formula & symmetry & system & theory & remark & result \\
\hline
monoclinic HfO2 & P21/c & F on O's site next to In on Hf's site, charge +1, spin 1/2, on the O site with 3 Hf at a mean 2.08 Å, about C1 symmetry, nucleus: O with 3 Hf at 2.04 to 2.19 Å, 2.77 Å from the atom with the most spin & DD-PBE0 on HSE06 geometries & the sign means little, as η is near 1 & nuclear quadrupole coupling constant of ¹⁷O -1.49 MHz \\
α-Al2O3 & R-3c, #167 & Mg at the Al position complexed with C at the Al position, charge +1, spin 1/2, about C1 symmetry, nucleus: O with 3 Al at 1.77 to 1.87 Å, 2.61 Å from the atom with the most spin & r2SCAN on HSE06 geometries & - & nuclear quadrupole coupling constant of ¹⁷O 3.76 MHz; site spin magnetisation (Voronoi-cell integration) 0.044 electrons \\
cubic Y2O3 & - & vacant O site complexed with N at the O position, charge 0, spin 1/2, about C1 symmetry, nucleus: O with 4 Y at 2.23 to 2.30 Å, 2.23 Å from the atom with the most spin & r2SCAN on HSE06 geometries & - & nuclear quadrupole coupling constant of ¹⁷O -0.86 MHz; site spin magnetisation (Voronoi-cell integration) 0.011 electrons \\
ZrSiO4 & I41/amd & Y on Zr's site next to interstitial H, charge -1, spin 1/2, about C1 symmetry, nucleus: O with 1 H at 0.98 Å, 1 Si at 1.68 Å, 1 Zr at 2.33 Å and 1 Y at 2.50 Å, 2.33 Å from the atom with the most spin & r2SCAN on HSE06 geometries & this charge is never the stable one & nuclear quadrupole coupling constant of ¹⁷O -6.33 MHz; site spin magnetisation (Voronoi-cell integration) 0.024 electrons \\
rutile (TiO2) & - & Pt at the Ti position, charge +1, spin 1/2, about C1 symmetry, nucleus: O with 3 Ti at 1.93 to 1.99 Å, 2.76 Å from the atom with the most spin, mean of 2 alike & r2SCAN on HSE06 geometries & - & nuclear quadrupole coupling constant of ¹⁷O 1.49 MHz; site spin magnetisation (Voronoi-cell integration) 0.018 electrons \\
HfZrO4 & Pc, #7 & W at the Hf position complexed with F at the O position, polar orthorhombic phase, Hf and Zr in alternate (001) planes, charge +1, spin 1, on the O site with 2 Hf and 1 Zr at a mean 2.11 Å, about C1 symmetry, nucleus: O with 1 W at 2.07 Å, 2 Zr at 2.15 to 2.28 Å and 1 Hf at 2.23 Å, 2.07 Å from the atom with the most spin & PBEsol on HSE06 geometries & the sign means little, as η is near 1 & nuclear quadrupole coupling constant of ¹⁷O -1.47 MHz \\
α-quartz SiO2 & - & Os at the Si position, charge +2, spin 1, about C2 symmetry, nucleus: O with 2 Si at 1.58 to 1.63 Å, 4.1 Å from the atom with the most spin, mean of 2 alike & r2SCAN on HSE06 geometries & the ground state is unsure & nuclear quadrupole coupling constant of ¹⁷O -4.96 MHz; site spin magnetisation (Voronoi-cell integration) 0.005 electrons \\
MgO & Fm-3m & Li on Mg's site next to a vacancy of Mg, charge -1, spin 1, about C2v symmetry, nucleus: O with 6 Mg at 2.09 to 2.15 Å, 2.89 Å from the atom with the most spin, mean of 2 alike & r2SCAN on HSE06 geometries & - & nuclear quadrupole coupling constant of ¹⁷O -0.88 MHz; site spin magnetisation (Voronoi-cell integration) 0.045 electrons \\
ZnO & - & N at the O position complexed with Ag at the Zn position, charge -1, spin 1/2, about C3v symmetry, nucleus: O with 3 Zn at 1.92 to 1.93 Å and 1 Ag at 2.25 Å, 3.59 Å from the atom with the most spin, mean of 3 alike & r2SCAN on HSE06 geometries & - & nuclear quadrupole coupling constant of ¹⁷O 1.51 MHz; site spin magnetisation (Voronoi-cell integration) 0.033 electrons \\
monoclinic ZrO2 & - & Nb at the Zr position complexed with Ga at the Zr position, charge +1, spin 1/2, about C1 symmetry, nucleus: O with 1 Ga at 2.15 Å and 2 Zr at 2.27 to 2.31 Å, with the most spin & r2SCAN on HSE06 geometries & a lower, rearranged state exists & nuclear quadrupole coupling constant of ¹⁷O -12.8 MHz; site spin magnetisation (Voronoi-cell integration) 0.805 electrons \\
tetragonal HfSiO4 & I41/amd, #141 & P at the Si position complexed with N at the O position, charge +1, spin 1/2, about Cs symmetry, nucleus: O with 1 Si at 1.63 Å and 2 Hf at 2.11 to 2.31 Å, 2.8 Å from the atom with the most spin, mean of 2 alike & HSE06 hybrid DFT & the sign means little, as η is near 1 & nuclear quadrupole coupling constant of ¹⁷O -2.81 MHz; EFG asymmetry parameter η 0.99 \\
rutile GeO2 & - & Mn at the Ge position, charge 0, spin 3/2, about D2h symmetry, nucleus: O with 2 Ge at 1.88 Å and 1 Mn at 1.91 Å, 1.91 Å from the atom with the most spin, mean of 2 alike & r2SCAN on HSE06 geometries & - & nuclear quadrupole coupling constant of ¹⁷O 7.79 MHz; site spin magnetisation (Voronoi-cell integration) 0.014 electrons \\
beta-Ga2O3 & C2/m & In on Ga's site next to Mg on Ga's site, charge 0, spin 1/2, on the Ga site with 6 O at a mean 2.00 Å and the Ga site with 6 O at a mean 2.00 Å, about C1 symmetry, nucleus: O with 2 Ga at 1.91 to 2.09 Å and 1 Mg at 2.13 Å, with the most spin & r2SCAN on HSE06 geometries & - & nuclear quadrupole coupling constant of ¹⁷O -10.9 MHz; site spin magnetisation (Voronoi-cell integration) 0.722 electrons \\
rutile SnO2 & P42/mnm & Ni on Sn's site, charge -1, spin 3/2, about D2h symmetry, nucleus: O with 3 Sn at 2.06 to 2.07 Å, 4.65 Å from the atom with the most spin, mean of 2 alike & r2SCAN on HSE06 geometries & the ground state is unsure & nuclear quadrupole coupling constant of ¹⁷O 6.40 MHz; site spin magnetisation (Voronoi-cell integration) 0.010 electrons \\
C & Fd-3m & O on C's site next to O on C's site, charge -1, spin 1/2, about Cs symmetry, nucleus: O with 2 C at 1.37 Å, part of the defect, 2.61 Å from the atom with the most spin & r2SCAN on HSE06 geometries & - & nuclear quadrupole coupling constant of ¹⁷O -13.4 MHz; site spin magnetisation (Voronoi-cell integration) 0.025 electrons \\
AlN & - & O at the N position complexed with O at the N position, charge +1, spin 1/2, about Cs symmetry, nucleus: O with 4 Al at 1.87 to 2.00 Å, part of the defect, 2.0 Å from the atom with the most spin, mean of 2 alike & r2SCAN on HSE06 geometries & this charge is never the stable one & nuclear quadrupole coupling constant of ¹⁷O -0.60 MHz; site spin magnetisation (Voronoi-cell integration) 0.094 electrons \\
A-La2O3 & - & Sr at the La position complexed with N at the O position, charge +3, spin 1/2, on the O site with 4 La at a mean 2.39 Å, about C1 symmetry, nucleus: O with 6 La at 2.60 to 2.80 Å, 3.23 Å from the atom with the most spin & PBEsol on HSE06 geometries & the sign means little, as η is near 1 & nuclear quadrupole coupling constant of ¹⁷O 0.67 MHz \\